Crystal; Symmetry; System; expt.; Theory; Total magnetic moment per atom [μB per atom]
hexagonal close-packed nickel; -; ε_biax = -2% in the (10-10) plane; unstrained Ni (Fm-3m): saturation moment per atom = 0.6 μB (bulk value); LDA; 0.58
Fe5Si2Ge; I4/mmm; -; -; r2SCAN; 0.50